crystal & space group & functional & result \\
\hline
BaAlGe & P2$_{1}$3, no. 198 & r²SCAN & modulus of the aluminum nuclear quadrupole coupling e²Qq/h 4.63 MHz; position of the highest-frequency peak in the aluminum NQR spectrum 1.38 MHz; principal EFG component V$_{zz}$ at the Ge site -6.66 ×10²¹ V/m²; Ge quadrupolar asymmetry parameter η$_{Q}$ 0.04; modulus of the germanium nuclear quadrupole coupling e²Qq/h 31.6 MHz; position of the highest-frequency peak in the germanium NQR spectrum 5.26 MHz \\
MnCo$_{3}$Al$_{2}$ & P-3m1, no. 164 & r²SCAN & first-neighbor distance r(Co–Al) 2.42 angstrom; first-neighbor distance r(Mn–Co) 2.45 angstrom \\
La2IrAu & R-3m & r²SCAN & ratio of absorption cross-section to particle volume for a small sphere suspended in water at wavelengths of 400 to 700 nm 17 μm²/μm³; ratio of absorption cross-section to particle volume for a small sphere suspended in water at wavelengths of 700 to 1350 nm 5.5 μm²/μm³ \\
CsCrP$_{2}$Se$_{5}$S$_{2}$ & C2, no. 5 & HSE06 & calculated bandgap 2.58 eV \\
C$_{6}$H$_{8}$O$_{4}$Zn & P-1, no. 2 & r2SCAN+rVV10 & ⟨V$_{Bader}$⟩(Zn) 11.0 Å³; ⟨V$_{Bader}$⟩(H) 6.7 Å³; ⟨V$_{Bader}$⟩(C) 7.0 Å³; ⟨V$_{Bader}$⟩(O) 16.0 Å³ \\
K$_{2}$DyPuO$_{6}$ & Fm-3m, no. 225 & r²SCAN & splitting between the top valence band and the next same-spin band 0.00 eV \\
MoPd12Au3 & P4/mmm & r²SCAN & Mo 4d electron count per atom (filled states) 4.9; barycentre of the filled part of the Mo 4d band referenced to the Fermi energy -3.20 eV; Pd 4d electron count per atom (filled states) 9.3; barycentre of the filled part of the Pd 4d band referenced to the Fermi energy -2.59 eV; Au 5d electron count per atom (filled states) 9.7; barycentre of the filled part of the Au 5d band referenced to the Fermi energy -4.00 eV \\
Sc$_{2}$Au & P-62m, no. 189 & r²SCAN & imaginary part of the interband dielectric function at 3 eV 11; imaginary part of the interband dielectric function at 5 eV 3.9 \\